Calculated properties

| Compound | Symmetry | Case | Method | Result |
|---|---|---|---|---|
| orthoenstatite MgSiO<sub>3</sub> | - | under +3% shear between [010] and [001] | r²SCAN | ΔE vs. the undeformed cell 2.389 meV per atom; shear stress τ 2.453 GPa |
| Zr4Au4AlGa3 | P-43m | +2% uniaxial strain along [001] | LDA+SOC | ΔE vs. the undeformed cell 2.803 meV per atom; stress along the uniaxial loading direction (positive for tension) 2.268 GPa |
| ZrSiTe | - | two-dimensional crystal, uniaxially strained by +1% along a shortest lattice vector | PBEsol | ΔE vs. the undeformed cell 1.090 meV per atom; uniaxial stress (tension positive) 1.745 N/m |
| BaNiCu<sub>2</sub> | R3m | (0001)-plane biaxial strain: -1% | MACE-MPA-0 (machine-learned potential) | ΔE vs. the undeformed cell 2.220 meV per atom; mean in-plane normal stress in the tension-positive convention -1.668 GPa |